Computed values

| compound | symmetry | case | theory | remark | me* [m_e] | expt. |
|---|---|---|---|---|---|---|
| 10H-ZnS | - | shear strain of +0.75% between the [11-20] and [1-100] directions | r2SCAN meta-GGA | - | 0.20 | unstrained ZnS (phase not stated): electron mass 0.28 m_e (at Γ) |
| TiS2 | P63mc, hexagonal | - | HSE06 hybrid DFT | - | 0.70 | TiS2 (C6, P-3m1): electron mass 1.5 m_e (single crystal, 9e+20 carriers per cm³, 298 K, n-type, Ti-rich) |
| AuKSe2O8 | P-1, triclinic | with the lattice vectors of KAuS2O8 | DFT (PBEsol) | doubtful | 2.45 | - |
| Ca4SbAsBr2 | I-4m2 | - | AM05 | - | 0.40 | - |
| AuNa4H3 | Fmmm, orthorhombic | - | r2SCAN meta-GGA | - | 0.38 | - |
| Al2InP2As | P3m1, trigonal | - | MVS | - | 0.41 | - |
| SrCdGe2As4 | P1 | - | HSE06 hybrid DFT | - | 0.12 | - |
| V2MnBaK2O8 | P-3m1, trigonal | - | AM05+U | - | 2.19 | - |